[PBEsol] Ti2GaSi3 [Amm2, orthorhombic], (0 1 0) facet, 7.1 Å thin film: surface energy = 2.23 J/m^2
[HISS] PdAgZn2 [Fm-3m], (110) surface, 6.5 Å film (remark: doubtful: it includes the strain energy of another functional's geometry): surface energy = 1.07 J/m^2
[PBEsol+SOC] V2Ni3 [Cmcm], (001) surface, 4.1 Å film: surface energy = 2.47 J/m^2
[r2SCAN+D3(BJ)-ATM] BaPdAg2Ga4 [R-3m], (10-10) surface, 3.8 Å film: surface energy = 0.97 J/m^2
[SevenNet-l3i5 (machine-learned potential)] RhNi5Cu6 [P2/m, monoclinic], (0 0 1) facet, 18.4 Å thin film: surface energy = 1.55 J/m^2
[MACE-MPA-0 (machine-learned potential)] TiCuSn4 [P4/mcc, tetragonal], (1 0 1) facet, 8.4 Å thin film: surface energy = 0.58 J/m^2
[HISS] Sc5Au4In [P4/mmm, tetragonal], (1 1 0) facet, 9.5 Å thin film (remark: doubtful: it includes the strain energy of another functional's geometry): surface energy = 1.23 J/m^2
[PBEsol] KCNS [Pbcm], (010) surface, 6.6 Å film: surface energy = 0.16 J/m^2
[WC] Pd6Ag2B [Fm-3m, cubic], (1 1 1) facet, 18.5 Å thin film (remark: doubtful: it includes the strain energy of another functional's geometry): surface energy = 1.49 J/m^2
[rigid-ion Morse (force field)] MgZnO2 [I41/amd, tetragonal], (0 0 1) facet, 4.3 Å thin film: surface energy = 1.05 J/m^2
[HSE06] WRhNi6 [I4/mmm, tetragonal], (1 0 0) facet, 9.1 Å thin film (remark: doubtful: it includes the strain energy of another functional's geometry): surface energy = 2.10 J/m^2
[HSE06] KPtF6 [R-3m], (11-20) surface, 3.8 Å film (remark: doubtful: it includes the strain energy of another functional's geometry): surface energy = 0.04 J/m^2
[r2SCAN] Sr5MgIn4 [P4/mmm, tetragonal], (1 1 0) facet, 8.6 Å thin film: surface energy = 0.60 J/m^2
[r2SCAN] FeCo3Pd3 [Imm2, orthorhombic], (0 1 0) facet, 8.9 Å thin film: surface energy = 2.01 J/m^2
[r2SCAN+SOC] CsVSe3 [C2221], (110) surface, 12.9 Å film (remark: doubtful: it includes the strain energy of another functional's geometry): surface energy = 0.15 J/m^2
[r2SCAN+rVV10] SnTiO3 [P21/m, monoclinic], (0 1 0) facet, 3.7 Å thin film: surface energy = 0.58 J/m^2
[AM05] Sr2AgGa [P4/mmm], (110) surface, 10.8 Å film (remark: doubtful: it includes the strain energy of another functional's geometry): surface energy = 0.60 J/m^2
[HSE06] Ga2NP [Cm], (010) surface, 5.3 Å film: surface energy = 0.79 J/m^2
[r2SCAN] La2Ag2O5 [C2/m, monoclinic], (1 0 0) facet, 6.1 Å thin film: surface energy = 0.69 J/m^2
[r2SCAN] IrAg2CuAl4 [P3m1, trigonal], (11-20) facet, 8.4 Å thin film (remark: doubtful: the cells may differ in a second way, such as a distortion that only some of them made, so their differences needn't come from the stated change): surface energy = 1.33 J/m^2
[r2SCAN] UBC [Cmcm, orthorhombic], (1 0 0) facet, 9.0 Å thin film: surface energy = 2.82 J/m^2
[mBEEF] Cs2HgF6 [Fm-3m, cubic], (1 1 0) facet, 9.6 Å thin film (remark: doubtful: it includes the strain energy of another functional's geometry): surface energy = 0.17 J/m^2
[r2SCAN+D4] MgZn2F6 [P-31m], (10-10) surface, 17.7 Å film: surface energy = 0.95 J/m^2
[PBEsol] Y6AsSe5 [C2/m, monoclinic], (0 1 0) facet, 18.1 Å thin film: surface energy = 0.95 J/m^2